Relaxed structures from a DFT study of an adlayer of CO on Al/Ru-terminated RuAl(110)

They can include metastable forms and reference structures, such as a clean host or a free molecule. Learned potentials proposed many of the starting structures, and made any amorphous part.

A slab (Al32CORu32), relaxed in rev-vdW-DF2 with the first 32 atoms held:
66
Lattice="10.3674 0 0 -3.4558 9.7744 0 0 0 22.5" pbc="T T F"
Ru 0.864 1.222 6
Al 3.456 1.222 6
Ru 6.048 1.222 6
Al 8.639 1.222 6
Al 0 3.665 6
Ru 2.592 3.665 6
Al 5.184 3.665 6
Ru 7.776 3.665 6
Ru -0.864 6.109 6
Al 1.728 6.109 6
Ru 4.32 6.109 6
Al 6.912 6.109 6
Al -1.728 8.553 6
Ru 0.864 8.553 6
Al 3.456 8.553 6
Ru 6.048 8.553 6
Al 0 0 8.116
Ru 2.592 0 8.116
Al 5.184 0 8.116
Ru 7.776 0 8.116
Ru -0.864 2.444 8.116
Al 1.728 2.444 8.116
Ru 4.32 2.444 8.116
Al 6.912 2.444 8.116
Al -1.728 4.887 8.116
Ru 0.864 4.887 8.116
Al 3.456 4.887 8.116
Ru 6.048 4.887 8.116
Ru -2.592 7.331 8.116
Al 0 7.331 8.116
Ru 2.592 7.331 8.116
Al 5.184 7.331 8.116
Ru 0.863 1.224 10.213
Al 3.46 1.219 10.212
Ru 6.045 1.224 10.205
Al 8.635 1.215 10.19
Ru 2.589 3.666 10.213
Al 5.184 3.665 10.215
Ru 7.778 3.665 10.212
Ru -0.863 6.107 10.212
Al 1.733 6.116 10.19
Ru 4.322 6.107 10.205
Al 6.906 6.112 10.213
Al -1.728 8.553 10.215
Ru 0.861 8.555 10.205
Al 3.456 8.552 10.228
Ru 6.05 8.551 10.205
Al 0 3.665 10.253
Ru 7.807 0.044 12.296
Al 1.772 2.413 12.3
Ru 4.335 2.428 12.304
Al 6.902 2.461 12.337
Al 3.466 4.868 12.34
Ru 6.033 4.901 12.305
Al 8.594 4.92 12.297
Al -0.02 7.334 12.337
Ru 2.561 7.286 12.296
Ru 7.757 7.34 12.304
Al 5.152 7.353 12.341
Al -3.435 9.772 12.339
Ru -0.844 9.766 12.304
Al 1.76 9.751 12.34
Ru -0.858 2.453 12.403
Ru 0.857 4.879 12.403
C -0.006 3.671 13.781
O -0.015 3.674 14.975

A slab (Al32CORu32), relaxed in rev-vdW-DF2 with the first 32 atoms held:
66
Lattice="10.3674 0 0 -3.4558 9.7744 0 0 0 22.5" pbc="T T F"
Ru 0.864 1.222 6
Al 3.456 1.222 6
Ru 6.048 1.222 6
Al 8.639 1.222 6
Al 0 3.665 6
Ru 2.592 3.665 6
Al 5.184 3.665 6
Ru 7.776 3.665 6
Ru -0.864 6.109 6
Al 1.728 6.109 6
Ru 4.32 6.109 6
Al 6.912 6.109 6
Al -1.728 8.553 6
Ru 0.864 8.553 6
Al 3.456 8.553 6
Ru 6.048 8.553 6
Al 0 0 8.116
Ru 2.592 0 8.116
Al 5.184 0 8.116
Ru 7.776 0 8.116
Ru -0.864 2.444 8.116
Al 1.728 2.444 8.116
Ru 4.32 2.444 8.116
Al 6.912 2.444 8.116
Al -1.728 4.887 8.116
Ru 0.864 4.887 8.116
Al 3.456 4.887 8.116
Ru 6.048 4.887 8.116
Ru -2.592 7.331 8.116
Al 0 7.331 8.116
Ru 2.592 7.331 8.116
Al 5.184 7.331 8.116
Ru 0.875 1.212 10.211
Al 3.462 1.231 10.218
Ru 6.055 1.216 10.224
Al 8.649 1.237 10.21
Al -0.009 3.65 10.21
Ru 2.585 3.671 10.224
Al 5.177 3.657 10.218
Ru 7.765 3.675 10.211
Ru -0.854 6.102 10.21
Al 1.739 6.122 10.21
Ru 4.333 6.102 10.211
Al 6.921 6.122 10.209
Al -1.737 8.54 10.209
Al 3.444 8.539 10.21
Ru 0.851 8.56 10.211
Ru 6.037 8.56 10.209
Al 5.176 0.006 12.347
Al 10.365 0.003 12.34
Ru -0.864 2.443 12.313
Al 1.736 2.438 12.347
Al 6.903 2.449 12.347
Al -1.725 4.884 12.34
Ru 0.857 4.892 12.28
Al 3.464 4.881 12.347
Ru 6.068 4.915 12.286
Ru -2.591 7.331 12.308
Al 0.004 7.329 12.34
Ru 2.592 7.331 12.313
Al 5.181 7.332 12.34
Ru -0.884 9.746 12.286
Ru 4.327 9.769 12.279
Ru 4.319 2.444 12.459
C 4.329 2.434 14.342
O 4.334 2.429 15.503

A slab (Al32C4O4Ru32), relaxed in rev-vdW-DF2 with the first 32 atoms held:
72
Lattice="10.3674 0 0 -3.4558 9.7744 0 0 0 22.5" pbc="T T F"
Ru 0.864 1.222 6
Al 3.456 1.222 6
Ru 6.048 1.222 6
Al 8.639 1.222 6
Al 0 3.665 6
Ru 2.592 3.665 6
Al 5.184 3.665 6
Ru 7.776 3.665 6
Ru -0.864 6.109 6
Al 1.728 6.109 6
Ru 4.32 6.109 6
Al 6.912 6.109 6
Al -1.728 8.553 6
Ru 0.864 8.553 6
Al 3.456 8.553 6
Ru 6.048 8.553 6
Al 0 0 8.116
Ru 2.592 0 8.116
Al 5.184 0 8.116
Ru 7.776 0 8.116
Ru -0.864 2.444 8.116
Al 1.728 2.444 8.116
Ru 4.32 2.444 8.116
Al 6.912 2.444 8.116
Al -1.728 4.887 8.116
Ru 0.864 4.887 8.116
Al 3.456 4.887 8.116
Ru 6.048 4.887 8.116
Ru -2.592 7.331 8.116
Al 0 7.331 8.116
Ru 2.592 7.331 8.116
Al 5.184 7.331 8.116
Ru 0.866 1.228 10.204
Al 3.457 1.217 10.209
Ru 6.045 1.221 10.206
Al 8.641 1.222 10.223
Al -0.005 3.657 10.219
Ru 2.585 3.671 10.213
Al 5.186 3.659 10.205
Ru 7.777 3.672 10.217
Ru -0.858 6.103 10.225
Al 1.738 6.118 10.223
Ru 4.326 6.105 10.22
Al 6.904 6.112 10.242
Ru 0.863 8.55 10.201
Al 3.456 8.547 10.216
Ru 6.052 8.542 10.223
Al -1.732 8.567 10.209
Al -0.013 0.045 12.344
Ru 2.605 0.016 12.291
Al 1.81 2.416 12.295
Ru 4.37 2.388 12.279
Al 6.971 2.431 12.345
Al 3.505 4.83 12.298
Al 8.561 4.97 12.307
Al -0.058 7.353 12.289
Al 1.736 9.733 12.341
Ru 4.314 9.754 12.284
Ru -0.802 2.512 12.377
Ru 6.023 4.826 12.445
Ru 2.551 7.278 12.38
Al 5.181 7.29 12.364
Ru -2.598 7.411 12.436
Ru 0.867 4.881 12.533
C -0.046 3.8 13.895
C 1.67 6.057 13.889
C 6.028 4.724 14.331
C -2.268 7.291 14.29
O -0.328 3.515 15.011
O 1.886 6.38 15.009
O -2.085 7.23 15.433
O 6.037 4.658 15.487

A slab (Al32C4O4Ru32), relaxed in rev-vdW-DF2 with the first 32 atoms held:
72
Lattice="10.3674 0 0 -3.4558 9.7744 0 0 0 22.5" pbc="T T F"
Ru 0.864 1.222 6
Al 3.456 1.222 6
Ru 6.048 1.222 6
Al 8.639 1.222 6
Al 0 3.665 6
Ru 2.592 3.665 6
Al 5.184 3.665 6
Ru 7.776 3.665 6
Ru -0.864 6.109 6
Al 1.728 6.109 6
Ru 4.32 6.109 6
Al 6.912 6.109 6
Al -1.728 8.553 6
Ru 0.864 8.553 6
Al 3.456 8.553 6
Ru 6.048 8.553 6
Al 0 0 8.116
Ru 2.592 0 8.116
Al 5.184 0 8.116
Ru 7.776 0 8.116
Ru -0.864 2.444 8.116
Al 1.728 2.444 8.116
Ru 4.32 2.444 8.116
Al 6.912 2.444 8.116
Al -1.728 4.887 8.116
Ru 0.864 4.887 8.116
Al 3.456 4.887 8.116
Ru 6.048 4.887 8.116
Ru -2.592 7.331 8.116
Al 0 7.331 8.116
Ru 2.592 7.331 8.116
Al 5.184 7.331 8.116
Ru 0.864 1.215 10.225
Al 3.456 1.228 10.193
Ru 6.048 1.214 10.225
Al 8.64 1.228 10.193
Al 0 3.665 10.214
Ru 2.591 3.666 10.21
Al 5.183 3.665 10.214
Ru 7.775 3.666 10.21
Ru -0.864 6.116 10.226
Al 1.728 6.103 10.192
Ru 4.32 6.116 10.226
Al 6.911 6.103 10.192
Al -1.728 8.552 10.246
Ru 0.864 8.553 10.229
Al 3.456 8.552 10.246
Ru 6.047 8.553 10.229
Ru 4.307 2.431 12.275
Ru 9.491 2.432 12.275
Al 1.694 2.472 12.347
Al 6.877 2.472 12.347
Al -1.694 4.859 12.347
Ru 0.876 4.9 12.274
Al 3.49 4.859 12.347
Ru 6.06 4.9 12.274
Ru 2.624 0.08 12.43
Ru 7.807 0.08 12.43
Ru 2.559 7.251 12.431
Ru 7.743 7.251 12.431
Al -0.036 7.388 12.356
Al 5.148 7.388 12.356
Al -3.421 9.717 12.356
Al 1.763 9.717 12.356
C 2.313 7.337 14.297
C 7.497 7.337 14.297
C -0.583 9.768 14.297
C 4.6 9.768 14.297
O 2.182 7.381 15.448
O 7.367 7.382 15.448
O -0.451 9.723 15.447
O 4.731 9.723 15.448

A slab (Al32C4O4Ru32), relaxed in rev-vdW-DF2 with the first 32 atoms held:
72
Lattice="10.3674 0 0 -3.4558 9.7744 0 0 0 22.5" pbc="T T F"
Ru 0.864 1.222 6
Al 3.456 1.222 6
Ru 6.048 1.222 6
Al 8.639 1.222 6
Al 0 3.665 6
Ru 2.592 3.665 6
Al 5.184 3.665 6
Ru 7.776 3.665 6
Ru -0.864 6.109 6
Al 1.728 6.109 6
Ru 4.32 6.109 6
Al 6.912 6.109 6
Al -1.728 8.553 6
Ru 0.864 8.553 6
Al 3.456 8.553 6
Ru 6.048 8.553 6
Al 0 0 8.116
Ru 2.592 0 8.116
Al 5.184 0 8.116
Ru 7.776 0 8.116
Ru -0.864 2.444 8.116
Al 1.728 2.444 8.116
Ru 4.32 2.444 8.116
Al 6.912 2.444 8.116
Al -1.728 4.887 8.116
Ru 0.864 4.887 8.116
Al 3.456 4.887 8.116
Ru 6.048 4.887 8.116
Ru -2.592 7.331 8.116
Al 0 7.331 8.116
Ru 2.592 7.331 8.116
Al 5.184 7.331 8.116
Ru 0.88 1.218 10.209
Al 3.475 1.226 10.221
Ru 6.058 1.215 10.217
Al 8.652 1.24 10.218
Al -0.016 3.642 10.223
Al 5.186 3.646 10.221
Ru 2.574 3.678 10.217
Ru 7.767 3.679 10.209
Ru -0.846 6.096 10.216
Al 1.744 6.132 10.223
Ru 4.328 6.095 10.209
Al 6.909 6.128 10.221
Al -1.747 8.549 10.221
Al 3.443 8.534 10.218
Ru 0.848 8.556 10.208
Ru 6.037 8.56 10.217
Ru 2.592 0 12.274
Ru 7.776 0 12.268
Al 1.812 2.421 12.301
Al 6.944 2.452 12.35
Al 3.505 4.815 12.301
Ru 6.047 4.887 12.274
Al 8.589 4.959 12.299
Al -0.085 7.355 12.299
Al 1.731 9.741 12.35
Al -0.003 0.034 12.35
Ru -0.819 2.508 12.389
Ru 2.546 7.267 12.389
Al 5.151 7.322 12.351
Ru 4.369 2.409 12.462
Ru 0.863 4.888 12.517
Ru 7.726 7.366 12.462
C 0.051 3.744 13.891
C 1.666 6.039 13.891
C 4.112 2.588 14.322
C -2.373 7.176 14.319
O -0.17 3.437 15.015
O 1.879 6.351 15.015
O 3.975 2.684 15.468
O -2.228 7.074 15.464

A slab (Al32C4O4Ru32), relaxed in rev-vdW-DF2 with the first 32 atoms held:
72
Lattice="10.3674 0 0 -3.4558 9.7744 0 0 0 22.5" pbc="T T F"
Ru 0.864 1.222 6
Al 3.456 1.222 6
Ru 6.048 1.222 6
Al 8.639 1.222 6
Al 0 3.665 6
Ru 2.592 3.665 6
Al 5.184 3.665 6
Ru 7.776 3.665 6
Ru -0.864 6.109 6
Al 1.728 6.109 6
Ru 4.32 6.109 6
Al 6.912 6.109 6
Al -1.728 8.553 6
Ru 0.864 8.553 6
Al 3.456 8.553 6
Ru 6.048 8.553 6
Al 0 0 8.116
Ru 2.592 0 8.116
Al 5.184 0 8.116
Ru 7.776 0 8.116
Ru -0.864 2.444 8.116
Al 1.728 2.444 8.116
Ru 4.32 2.444 8.116
Al 6.912 2.444 8.116
Al -1.728 4.887 8.116
Ru 0.864 4.887 8.116
Al 3.456 4.887 8.116
Ru 6.048 4.887 8.116
Ru -2.592 7.331 8.116
Al 0 7.331 8.116
Ru 2.592 7.331 8.116
Al 5.184 7.331 8.116
Ru 0.863 1.22 10.21
Al 3.451 1.213 10.208
Ru 6.044 1.229 10.223
Al 8.637 1.224 10.198
Al -0.008 3.658 10.209
Ru 2.596 3.672 10.232
Al 5.183 3.665 10.236
Ru 7.767 3.667 10.223
Ru -0.856 6.108 10.223
Al 1.728 6.109 10.235
Ru 4.316 6.103 10.232
Al 6.919 6.117 10.209
Ru 0.868 8.545 10.223
Al -1.725 8.55 10.198
Al 3.46 8.562 10.209
Ru 6.049 8.554 10.21
Al 0.001 -0.001 12.341
Ru 7.801 0.032 12.278
Al 1.729 2.445 12.342
Ru 9.481 2.409 12.278
Al 5.182 7.33 12.343
Ru -2.57 7.364 12.278
Ru -0.887 9.743 12.278
Al 5.185 0 12.353
Ru 4.29 2.398 12.424
Al 6.877 2.468 12.36
Ru 0.83 4.844 12.424
Al -1.728 4.886 12.352
Al 3.456 4.887 12.376
Ru 6.081 4.931 12.424
Al 0.034 7.307 12.361
Ru 2.621 7.377 12.424
C 4.074 2.418 14.296
C 0.916 4.643 14.295
C 5.996 5.13 14.296
C 2.837 7.355 14.295
O 3.951 2.417 15.448
O 0.952 4.521 15.447
O 5.961 5.25 15.448
O 2.96 7.356 15.448

A slab (Al32C6O6Ru32), relaxed in rev-vdW-DF2 with the first 32 atoms held:
76
Lattice="10.3674 0 0 -3.4558 9.7744 0 0 0 22.5" pbc="T T F"
Ru 0.864 1.222 6
Al 3.456 1.222 6
Ru 6.048 1.222 6
Al 8.639 1.222 6
Al 0 3.665 6
Ru 2.592 3.665 6
Al 5.184 3.665 6
Ru 7.776 3.665 6
Ru -0.864 6.109 6
Al 1.728 6.109 6
Ru 4.32 6.109 6
Al 6.912 6.109 6
Al -1.728 8.553 6
Ru 0.864 8.553 6
Al 3.456 8.553 6
Ru 6.048 8.553 6
Al 0 0 8.116
Ru 2.592 0 8.116
Al 5.184 0 8.116
Ru 7.776 0 8.116
Ru -0.864 2.444 8.116
Al 1.728 2.444 8.116
Ru 4.32 2.444 8.116
Al 6.912 2.444 8.116
Al -1.728 4.887 8.116
Ru 0.864 4.887 8.116
Al 3.456 4.887 8.116
Ru 6.048 4.887 8.116
Ru -2.592 7.331 8.116
Al 0 7.331 8.116
Ru 2.592 7.331 8.116
Al 5.184 7.331 8.116
Ru 0.866 1.222 10.209
Al 3.458 1.212 10.206
Ru 6.054 1.223 10.217
Al 8.648 1.236 10.221
Al -0.011 3.652 10.225
Ru 2.585 3.675 10.216
Al 5.186 3.655 10.231
Ru 7.768 3.672 10.231
Ru -0.857 6.099 10.216
Al 1.739 6.123 10.225
Ru 4.328 6.102 10.231
Al 6.909 6.12 10.231
Al 3.447 8.538 10.221
Al -1.731 8.563 10.206
Ru 0.862 8.553 10.209
Ru 6.041 8.551 10.217
Ru 2.592 0 12.268
Al 10.342 0.027 12.347
Al 1.783 2.424 12.296
Al 3.518 4.804 12.321
Al 8.577 4.97 12.321
Al -0.055 7.351 12.296
Al 1.753 9.748 12.347
Ru 7.776 0 12.404
Ru 4.312 2.366 12.419
Al 6.908 2.439 12.371
Ru -0.822 2.51 12.385
Ru 6.048 4.887 12.424
Ru 2.55 7.265 12.385
Al 5.187 7.336 12.371
Ru -2.584 7.408 12.419
Ru 0.864 4.887 12.528
C 0 3.768 13.886
C 1.726 6.007 13.886
C 7.777 0.001 14.297
C 4.15 2.286 14.298
C 6.053 4.884 14.312
C -2.418 7.485 14.298
O -0.268 3.439 14.994
O 1.994 6.336 14.994
O 4.053 2.221 15.45
O -2.318 7.547 15.45
O 7.778 0.001 15.454
O 6.056 4.882 15.468

A slab (Al32C6O6Ru32), relaxed in rev-vdW-DF2 with the first 32 atoms held:
76
Lattice="10.3674 0 0 -3.4558 9.7744 0 0 0 22.5" pbc="T T F"
Ru 0.864 1.222 6
Al 3.456 1.222 6
Ru 6.048 1.222 6
Al 8.639 1.222 6
Al 0 3.665 6
Ru 2.592 3.665 6
Al 5.184 3.665 6
Ru 7.776 3.665 6
Ru -0.864 6.109 6
Al 1.728 6.109 6
Ru 4.32 6.109 6
Al 6.912 6.109 6
Al -1.728 8.553 6
Ru 0.864 8.553 6
Al 3.456 8.553 6
Ru 6.048 8.553 6
Al 0 0 8.116
Ru 2.592 0 8.116
Al 5.184 0 8.116
Ru 7.776 0 8.116
Ru -0.864 2.444 8.116
Al 1.728 2.444 8.116
Ru 4.32 2.444 8.116
Al 6.912 2.444 8.116
Al -1.728 4.887 8.116
Ru 0.864 4.887 8.116
Al 3.456 4.887 8.116
Ru 6.048 4.887 8.116
Ru -2.592 7.331 8.116
Al 0 7.331 8.116
Ru 2.592 7.331 8.116
Al 5.184 7.331 8.116
Ru 0.864 1.222 10.216
Al 3.463 1.223 10.201
Ru 6.048 1.222 10.21
Al 8.633 1.22 10.2
Al -0.003 3.661 10.229
Ru 2.59 3.667 10.233
Al 5.185 3.658 10.201
Ru 7.783 3.675 10.228
Ru -0.864 6.109 10.245
Al 1.731 6.113 10.229
Ru 4.32 6.109 10.216
Al 6.909 6.104 10.229
Ru 0.857 8.542 10.228
Al -1.724 8.557 10.229
Al 3.456 8.559 10.2
Ru 6.05 8.551 10.233
Al 5.193 0.01 12.344
Al 6.905 2.431 12.343
Ru 4.305 2.454 12.254
Ru 4.339 9.761 12.254
Al 0.052 0.002 12.362
Ru 2.641 0.051 12.418
Al 1.68 2.439 12.362
Ru 9.458 2.391 12.417
Ru 6.016 4.824 12.418
Ru 0.869 4.883 12.41
Al 3.444 4.934 12.362
Al 8.637 4.88 12.387
Al 0.006 7.335 12.387
Al 5.199 7.282 12.362
Ru 7.774 7.332 12.409
Ru 2.626 7.391 12.417
C 2.61 0.261 14.291
C 9.483 2.188 14.292
C 5.807 4.785 14.291
C 0.702 5.002 14.282
C -2.437 7.222 14.283
C 2.829 7.433 14.291
O 2.605 0.391 15.443
O 9.485 2.062 15.443
O 5.681 4.747 15.442
O 0.609 5.068 15.434
O -2.352 7.162 15.436
O 2.949 7.473 15.443

A slab (Al32C6O6Ru32), relaxed in rev-vdW-DF2 with the first 32 atoms held:
76
Lattice="10.3674 0 0 -3.4558 9.7744 0 0 0 22.5" pbc="T T F"
Ru 0.864 1.222 6
Al 3.456 1.222 6
Ru 6.048 1.222 6
Al 8.639 1.222 6
Al 0 3.665 6
Ru 2.592 3.665 6
Al 5.184 3.665 6
Ru 7.776 3.665 6
Ru -0.864 6.109 6
Al 1.728 6.109 6
Ru 4.32 6.109 6
Al 6.912 6.109 6
Al -1.728 8.553 6
Ru 0.864 8.553 6
Al 3.456 8.553 6
Ru 6.048 8.553 6
Al 0 0 8.116
Ru 2.592 0 8.116
Al 5.184 0 8.116
Ru 7.776 0 8.116
Ru -0.864 2.444 8.116
Al 1.728 2.444 8.116
Ru 4.32 2.444 8.116
Al 6.912 2.444 8.116
Al -1.728 4.887 8.116
Ru 0.864 4.887 8.116
Al 3.456 4.887 8.116
Ru 6.048 4.887 8.116
Ru -2.592 7.331 8.116
Al 0 7.331 8.116
Ru 2.592 7.331 8.116
Al 5.184 7.331 8.116
Ru 0.859 1.234 10.218
Al 3.446 1.196 10.229
Ru 6.035 1.23 10.228
Al 8.639 1.216 10.22
Al 0.001 3.667 10.223
Ru 2.597 3.662 10.229
Al 5.205 3.683 10.229
Ru 7.781 3.654 10.221
Ru -0.866 6.111 10.212
Al 1.726 6.108 10.223
Ru 4.307 6.109 10.218
Al 6.9 6.09 10.199
Ru 6.063 8.542 10.225
Al -1.714 8.57 10.199
Ru 0.876 8.551 10.221
Al 3.461 8.555 10.22
Ru 7.718 7.371 12.228
Al 1.808 2.396 12.317
Al 3.527 4.828 12.317
Al 8.592 4.945 12.292
Al -0.07 7.356 12.292
Al -0.017 0.055 12.354
Ru 4.348 2.424 12.39
Ru -0.824 2.516 12.372
Al 6.918 2.451 12.367
Ru 2.537 7.269 12.372
Al 5.126 7.329 12.354
Al 1.723 9.765 12.367
Ru 4.324 9.771 12.422
Ru 0.859 4.891 12.548
Ru 6.085 4.942 12.459
Ru -0.903 9.721 12.459
C 0.076 3.702 13.891
C 1.718 6.024 13.891
C 7.646 0.092 14.308
C 4.296 2.459 14.276
C 6.161 5.092 14.34
C -1.019 9.599 14.34
O -0.167 3.318 14.986
O 2 6.383 14.986
O 4.273 2.476 15.432
O 7.572 0.144 15.461
O 6.218 5.194 15.492
O -1.097 9.51 15.492

A slab (Al32C6O6Ru32), relaxed in rev-vdW-DF2 with the first 32 atoms held:
76
Lattice="10.3674 0 0 -3.4558 9.7744 0 0 0 22.5" pbc="T T F"
Ru 0.864 1.222 6
Al 3.456 1.222 6
Ru 6.048 1.222 6
Al 8.639 1.222 6
Al 0 3.665 6
Ru 2.592 3.665 6
Al 5.184 3.665 6
Ru 7.776 3.665 6
Ru -0.864 6.109 6
Al 1.728 6.109 6
Ru 4.32 6.109 6
Al 6.912 6.109 6
Al -1.728 8.553 6
Ru 0.864 8.553 6
Al 3.456 8.553 6
Ru 6.048 8.553 6
Al 0 0 8.116
Ru 2.592 0 8.116
Al 5.184 0 8.116
Ru 7.776 0 8.116
Ru -0.864 2.444 8.116
Al 1.728 2.444 8.116
Ru 4.32 2.444 8.116
Al 6.912 2.444 8.116
Al -1.728 4.887 8.116
Ru 0.864 4.887 8.116
Al 3.456 4.887 8.116
Ru 6.048 4.887 8.116
Ru -2.592 7.331 8.116
Al 0 7.331 8.116
Ru 2.592 7.331 8.116
Al 5.184 7.331 8.116
Ru 0.87 1.217 10.213
Al 3.464 1.227 10.19
Ru 6.058 1.216 10.221
Al 8.651 1.236 10.164
Al 5.17 3.647 10.243
Ru 2.588 3.673 10.222
Ru 7.759 3.671 10.232
Ru -0.865 6.102 10.223
Al 1.726 6.111 10.17
Ru 4.329 6.106 10.235
Al 6.917 6.122 10.222
Al -1.732 8.547 10.217
Al 3.449 8.543 10.249
Ru 6.033 8.549 10.225
Ru 0.861 8.559 10.224
Al -0.009 3.659 10.254
Ru 2.628 0.025 12.251
Al 1.736 2.438 12.298
Al 8.598 4.921 12.321
Al -3.409 9.743 12.337
Ru 7.858 0.097 12.396
Ru 4.263 2.36 12.447
Ru 9.499 2.437 12.405
Al 6.836 2.465 12.366
Al 3.508 4.842 12.358
Ru 0.858 4.892 12.389
Ru 6.051 4.903 12.409
Ru 2.525 7.234 12.417
Ru -2.575 7.359 12.438
Al -0.035 7.358 12.352
Al 5.154 7.359 12.376
Al 1.817 9.743 12.357
C -0.023 3.676 13.743
C 7.897 0.165 14.285
C 4.307 2.161 14.325
C 5.917 4.976 14.289
C 2.609 7.054 14.298
C -2.62 7.602 14.309
O -0.01 3.709 14.937
O 7.919 0.199 15.441
O 5.841 5.014 15.443
O 2.656 6.954 15.449
O 4.324 2.041 15.476
O -2.634 7.76 15.456

A slab (Al32C8O8Ru32), relaxed in rev-vdW-DF2 with the first 32 atoms held:
80
Lattice="10.3674 0 0 -3.4558 9.7744 0 0 0 22.5" pbc="T T F"
Ru 0.864 1.222 6
Al 3.456 1.222 6
Ru 6.048 1.222 6
Al 8.639 1.222 6
Al 0 3.665 6
Ru 2.592 3.665 6
Al 5.184 3.665 6
Ru 7.776 3.665 6
Ru -0.864 6.109 6
Al 1.728 6.109 6
Ru 4.32 6.109 6
Al 6.912 6.109 6
Al -1.728 8.553 6
Ru 0.864 8.553 6
Al 3.456 8.553 6
Ru 6.048 8.553 6
Al 0 0 8.116
Ru 2.592 0 8.116
Al 5.184 0 8.116
Ru 7.776 0 8.116
Ru -0.864 2.444 8.116
Al 1.728 2.444 8.116
Ru 4.32 2.444 8.116
Al 6.912 2.444 8.116
Al -1.728 4.887 8.116
Ru 0.864 4.887 8.116
Al 3.456 4.887 8.116
Ru 6.048 4.887 8.116
Ru -2.592 7.331 8.116
Al 0 7.331 8.116
Ru 2.592 7.331 8.116
Al 5.184 7.331 8.116
Ru 0.864 1.222 10.234
Al 3.455 1.221 10.218
Ru 6.048 1.222 10.233
Al 8.639 1.222 10.218
Al 0 3.665 10.219
Ru 2.592 3.665 10.225
Al 5.183 3.665 10.218
Ru 7.775 3.666 10.225
Ru -0.864 6.109 10.234
Al 1.728 6.109 10.218
Ru 4.32 6.109 10.232
Al 6.912 6.11 10.218
Al -1.728 8.553 10.219
Ru 0.864 8.552 10.225
Al 3.456 8.553 10.218
Ru 6.047 8.553 10.225
Ru 2.586 0.004 12.394
Ru 7.769 0.005 12.393
Ru -0.859 2.44 12.394
Ru 4.325 2.439 12.393
Al 1.738 2.458 12.367
Al 6.92 2.457 12.366
Ru 0.858 4.891 12.394
Al 3.447 4.874 12.366
Ru 6.041 4.892 12.393
Al 8.629 4.874 12.367
Ru -2.587 7.327 12.394
Al 0.01 7.345 12.367
Ru 2.598 7.327 12.393
Al 5.192 7.344 12.366
Al 1.719 9.761 12.367
Al 6.901 9.761 12.367
C 4.103 2.59 14.259
C 9.262 2.618 14.255
C 1.098 4.716 14.256
C 6.253 4.745 14.261
C 2.384 7.474 14.261
C 7.541 7.502 14.256
C -0.623 9.6 14.255
C 4.535 9.628 14.259
O 3.976 2.674 15.407
O 9.12 2.722 15.399
O 1.235 4.614 15.401
O 6.374 4.662 15.409
O 2.263 7.557 15.408
O 7.404 7.603 15.401
O -0.482 9.496 15.399
O 4.662 9.543 15.406

A slab (Al32C8O8Ru32), relaxed in rev-vdW-DF2 with the first 32 atoms held:
80
Lattice="10.3674 0 0 -3.4558 9.7744 0 0 0 22.5" pbc="T T F"
Ru 0.864 1.222 6
Al 3.456 1.222 6
Ru 6.048 1.222 6
Al 8.639 1.222 6
Al 0 3.665 6
Ru 2.592 3.665 6
Al 5.184 3.665 6
Ru 7.776 3.665 6
Ru -0.864 6.109 6
Al 1.728 6.109 6
Ru 4.32 6.109 6
Al 6.912 6.109 6
Al -1.728 8.553 6
Ru 0.864 8.553 6
Al 3.456 8.553 6
Ru 6.048 8.553 6
Al 0 0 8.116
Ru 2.592 0 8.116
Al 5.184 0 8.116
Ru 7.776 0 8.116
Ru -0.864 2.444 8.116
Al 1.728 2.444 8.116
Ru 4.32 2.444 8.116
Al 6.912 2.444 8.116
Al -1.728 4.887 8.116
Ru 0.864 4.887 8.116
Al 3.456 4.887 8.116
Ru 6.048 4.887 8.116
Ru -2.592 7.331 8.116
Al 0 7.331 8.116
Ru 2.592 7.331 8.116
Al 5.184 7.331 8.116
Ru 0.864 1.222 10.233
Al 3.456 1.222 10.218
Ru 6.048 1.222 10.233
Al 8.639 1.222 10.218
Al 0 3.665 10.218
Ru 2.592 3.665 10.224
Al 5.184 3.665 10.218
Ru 7.776 3.665 10.224
Ru -0.864 6.109 10.233
Al 1.728 6.109 10.218
Ru 4.32 6.109 10.233
Al 6.912 6.109 10.218
Al -1.728 8.553 10.218
Ru 0.864 8.553 10.224
Al 3.456 8.553 10.218
Ru 6.048 8.553 10.224
Ru 2.586 0.004 12.393
Ru 7.77 0.004 12.393
Ru -0.858 2.44 12.393
Ru 4.325 2.44 12.394
Al 1.738 2.457 12.366
Al 6.921 2.457 12.366
Ru 0.859 4.891 12.394
Al 3.446 4.874 12.366
Ru 6.042 4.891 12.393
Al 8.63 4.874 12.366
Ru -2.586 7.327 12.394
Al 0.01 7.344 12.366
Ru 2.597 7.327 12.393
Al 5.193 7.344 12.366
Al 1.718 9.761 12.366
Al 6.902 9.761 12.366
C 4.095 2.602 14.258
C 9.278 2.603 14.258
C 1.091 4.726 14.258
C 6.274 4.727 14.258
C 2.366 7.49 14.258
C 7.55 7.49 14.258
C -0.638 9.614 14.258
C 4.545 9.615 14.258
O 3.963 2.695 15.404
O 9.148 2.695 15.404
O 1.223 4.633 15.403
O 6.405 4.634 15.404
O 2.235 7.582 15.404
O 7.419 7.582 15.404
O -0.506 9.521 15.404
O 4.676 9.522 15.404
